We ran r²SCAN on MnAl2Pd9 in P-3m1 and found that its mean atomic volume is 14.6 Å³ per atom.
We ran AM05 on Al5As4Sb in I-4m2 and found that its mean atomic volume is 24.2 Å³ per atom.
We ran DD-RSH-CAM on Ca4Nb2S9 in P63/m and found that its computed lowest direct bandgap is 2.874 eV.
We ran r²SCAN on Al2BPAs2 in P3m1 (-0.5% biaxial strain in the (0001) plane) and found that its mean atomic volume is 19.0 Å³ per atom.